First-principles data

## orthorhombic Nb$_2$Ru$_3$Ir$_3$ (Pmmm, #47)
DFT (r2SCAN) results
interband ε2 (3 eV): 34
interband ε2 (5 eV): 12